| Crystal | Functional | Nearest-neighbor Os distance at the step foot [Å] | net Bader charge at the bottom of the step [e] | Hirshfeld spin moment, absolute value, at the step's foot [μB] |
|---|---|---|---|---|
| single Ag adatom at an A step (with a square microfacet) of Os(0001) | r2SCAN+rVV10 | 2.78 | 0.06 | 0.00 |